First-principles data

MgGaAlSe2STe (space group P1, no. 1) by PBEsol => volume per atom 25.8 Å³ per atom
CaY2Pt2Au (space group I4mm) by HSE06 => bulk modulus K 80 GPa
FeIr2Rh (space group I-4m2, no. 119), at 2 GPa by mBEEF => density of states within about 0.2 eV of the Fermi energy 0.712 states/eV per atom, average vF 4.045 10⁵ m/s, spin polarisation in the vicinity of the Fermi level 13.23 %, highest spin magnetic moment among all atomic sites 3.127 μ_B
In3AlAs4 (space group Amm2, no. 38) by HSE06 => a-axis lattice constant 4.243 angstrom, lattice parameter b 8.485 angstrom, unit-cell edge length c 11.99 angstrom, D_calc 5.162 g/cm³, average nearest-neighbor distance 2.552 angstrom, average nearest-neighbor distance around In (CN = 4) 2.629 angstrom
AlRuPdIn (space group F-43m, no. 216) by WC => theoretical E_gap 0.00 eV
KNaMg2Bi2 (space group P4mm) by PBEsol => volume per atom 31.0 Å³ per atom
PbSnSeS (space group Pmm2, no. 25), +2% biaxial strain in the (100) plane by SevenNet-l3i5 (machine-learned potential) (remark: without LO-TO splitting) => highest optical phonon frequency at Γ 203 1/cm
AlCoRuNi (space group Pmmm) by HSE06 (remark: doubtful; without LO-TO splitting) => highest optical phonon frequency at Γ 374 1/cm
SrMg2TeO6 (space group R-3, no. 148) by GW (G0W0 from HSE06) => theoretical E_gap 6.24 eV
MoRh (space group P-6m2, no. 187) by r2SCAN => volume per atom 14.5 Å³ per atom
Ti3HfCN3 (space group I4mm, no. 107) by HSE06 => density of states within about 0.2 eV of the Fermi energy 0.237 states/eV per atom
MgScCu2 (space group P4/mmm, no. 123) by SCAN => density of states within about 0.2 eV of the Fermi energy 0.504 states/eV per atom, average vF 6.326 10⁵ m/s